DFT results

We ran a collision-limit estimate on ωB97M(2)//PBE0-D3(BJ) on the gas-phase reaction SiCpF3 → SiCpF2 + F (remark: not checked against measurements) and found that its upper-bound log10 k(p→∞) at 200 °C, with k in s⁻¹ is -56.5, its upper-bound log10 k(p→∞) at 300 °C, with k in s⁻¹ is -43.5 and its upper-bound log10 k(p→∞) at 400 °C, with k in s⁻¹ is -34.4.
When the gas-phase ion-pair formation e⁻ + SiH(NEt2)2 → SiH(NEt2)⁻ + NEt2⁺ (rearranged) + e⁻ is calculated with r2SCAN-D4//ωB97X-D3(BJ) (remark: not checked against measurements), the thermodynamic threshold energy at 0 K is 7.17 eV.
We ran transition-state theory on rev-vdW-DF2//r2SCAN+rVV10 on the reaction C6H11O* + H2 → C6H12O + H* at a full inhibitor layer of 3-hexyne (bound by hexyne + H* → C6H11*; 3.0 per nm²) on monoclinic ZrO2(-111), hydroxylated (4.5 bridging OH per nm²) (10 Pa gas pressure, 1.33 nm² cell) (remark: r2SCAN+rVV10 missed its lab check on layers' densities and losses; a higher saddle may lie on the way) and found that its Arrhenius activation energy E_a with the adsorbed state as initial state, T = 250 °C is 1.21 eV, its base-10 logarithm of the unimolecular rate constant from the adsorbed state in s⁻¹ at 250 °C is -0.2, its log10 of the reverse rate constant in s⁻¹ at 250 °C is 12.5 and its log10 of the reactive sticking probability at 250 °C is -15.8.
We ran transition-state theory on optB88-vdW//r2SCAN+rVV10 on the reaction [O]* + MoCl5 → Cl* + [O]MoCl4 at a full inhibitor layer of butanoic acid (bound by nPrCOOH → C4H7O* + O* + ½ H2; 3.9 per nm²) on clean (110) surface of molybdenum (10 Pa gas pressure, 1.54 nm² cell) (remark: not checked against measurements; the adsorbed precursor is ionized, so this holds only at about one per cell; with estimated vibrations) and found that its Arrhenius activation energy E_a with the adsorbed state as initial state, T = 400 °C is 0.89 eV and its base-10 logarithm of the unimolecular rate constant from the adsorbed state in s⁻¹ at 400 °C is 5.4.
We ran r2SCAN+rVV10 on an O atom (in CHO2; bonded to C, and to Zn of the surface) of reacted HCOOH (split into CHO2 (on In and Zn) and H (on O)) on bare non-crystalline InGaZnO4 (surface coverage 0.86 nm⁻²) (remark: one small patch, and a learned potential made the glass; other products may be lower) and found that its length of the O–C bond is 1.26 Å, its bond length between adsorbate O and surface Zn is 2.01 Å and its vertical offset Δz from the highest non-H atom of the pre-adsorption surface is 0.0 Å.
We ran transition-state theory on r2SCAN+rVV10 on the reaction OH* + CF3COOH → O2CCF3* + H2O on methylated amorphous SiO2 with 2.8 Si-CH3/nm² and 1.4 OH/nm² (model of SiOCH) (10 Pa gas pressure, 1.45 nm² cell) (remark: not checked against measurements; one patch of a glass that a learned potential made; the slab may have a lower form) and found that its Arrhenius activation energy for product desorption into the gas phase at 250 °C is 0.28 eV, its log10 of the prefactor of desorption of the gaseous product in s⁻¹ at 250 °C is 14.8 and its log10(k_des/s⁻¹) of the gaseous product at 250 °C is 12.0.
We ran rev-vdW-DF2 on the band of the antisymmetric deformation of CH3 bonded to Si (2 modes per cell) at the reacting site after the step SiH3CH3(g) → SiH2CH3* + H* (at two bonded surface atoms (bare Si and bare Si)) on H-terminated Si(110) (apart from the reaction site) (lateral cell size 1.3 nm²) (remark: the product may have lower forms) and found that its intensity-weighted band center in the harmonic approximation is 1402 cm-1.
We ran r2SCAN on r2SCAN+rVV10 geometries on a C atom (bonded to 3 H and C; one of 2 alike) of intact adsorbed Ru(EtCp)2 on O(2×2)/Ru(0001) surface with hcp-site O at 1/4 ML coverage (surface coverage 0.99 nm⁻²) and found that its Bader charge on C in the ground state is 0.03 e and its highest minus lowest initial-state C 1s core-level shift (CLS) among like atoms is 0.18 eV.
We ran PBE0-D3(BJ)//ωB97X-D3(BJ) on the electron-induced loss of a singly charged chlorine cation from gas-phase FeCl(CO)4 leaving neutral Fe(CO)4 and 2 free electrons (remark: not checked against measurements; a ground state's spin is unsure) and found that its thermodynamic threshold energy at 0 K is 16.04 eV.
When tantalum adsorption system on bcc tungsten (110) with one adsorbed atom per cell (periodic surface cell of 114 Å²) is calculated with LAK + Boltzmann transport (remark: the same calculation in r2SCAN missed its lab check), the diffusivity of surface scattering, 1 - p (0 if perfectly specular) is 0.397, the resistivity increase due to surface scattering times film thickness, per surface, for thick films, averaged over the direction of current flow is 6.48 μΩ cm nm, the resistivity increase due to surface scattering times film thickness, per surface, for thick films carrying current along [001] is 8.74 μΩ cm nm, the resistivity increase due to surface scattering times film thickness, per surface, for thick films carrying current along [1-10] is 4.21 μΩ cm nm, the per-defect diffuse scattering cross section is 41.9 Å² and the ρt (defective) − ρt (clean), scaled to an areal defect density of 1 nm⁻² is 6.85 μΩ cm nm.
When the surface reaction NH3* + I* → NH2* + HI* on the Ru/Si-terminated (110) surface of CsCl-type RuSi is calculated with RPBE//rev-vdW-DF2, the activation barrier with respect to the separately adsorbed reactants is 1.97 eV.
We ran optB88-vdW//rev-vdW-DF2 on CH3CHCH2N(CH3)CH3* → CH3CHCHN(CH3)CH3* + H* on the Al-terminated θ-CuAl2(001) surface (remark: not checked against measurements) and found that its energy of reaction with all species adsorbed separately is 0.38 eV.
When gaseous SnCl2(NMe2)2 (name: dichlorobis(dimethylamido)tin) is calculated with binary-encounter-Bethe (BEB) theory on Hartree-Fock orbitals with an ωB97M-V threshold (remark: not checked against measurements), the peak value of the total electron ionisation cross-section Q_ion is 24.2 Å² and the electron impact energy at maximum σ_ion is 74 eV.
We ran r²SCAN on the asymmetric 27.8° grain boundary (2 -8 7)/(-10 4 1) (Σ13) in fluorite CoSi2 (remark: not checked against measurements; a lower structure may exist) and found that its grain boundary energy per unit area is 1.4 J m⁻².
We ran transition-state theory on rev-vdW-DF2//r2SCAN+rVV10 on the reaction Ru(tmm)(CO)3 → Ru(tmm)(CO)2* + CO (Ru(tmm)(CO)3 = tricarbonyl(trimethylenemethane)ruthenium) at a full inhibitor layer of butylphosphonic acid (bound by BuPO3H2 + OH* → PC4H10O3* + H2O; 3.3 per nm²), less one molecule per cell, on non-crystalline HfO2 with 6.7 surface OH groups per square nanometer (10 Pa gas pressure, 1.19 nm² cell) (remark: not checked against measurements; an unconfirmed saddle; one patch of a glass that a learned potential made; with estimated vibrations) and found that its log10 of the net rate per site in s⁻¹ at 150 °C, for this reaction in the absence of competing ones is -18.2, its log10 of the net rate per site in s⁻¹ at 250 °C, for this reaction in the absence of competing ones is -14.8 and its log10 of the net rate per site in s⁻¹ at 350 °C, for this reaction in the absence of competing ones is -12.5.
We ran transition-state theory on rev-vdW-DF2//r2SCAN+rVV10 on MoO2Cl2 adsorbed on a full inhibitor layer of ethanol (bound by EtOH + OH* → C2H5O* + H2O; 3.4 per nm²) on OH-terminated a-WO3 (4.1 OH/nm²) as a model for tungsten native oxide (lateral cell area: 1.46 nm²) (remark: not checked against measurements; one patch of a glass that a learned potential made; with estimated vibrations) and found that its activation energy for molecular desorption from the Arrhenius equation at 400 °C is 0.58 eV, its log10 k_des (k_des in s⁻¹) for desorption of the intact molecule at 250 °C is 11.5 and its log10 k_des (k_des in s⁻¹) for desorption of the intact molecule at 400 °C is 12.8.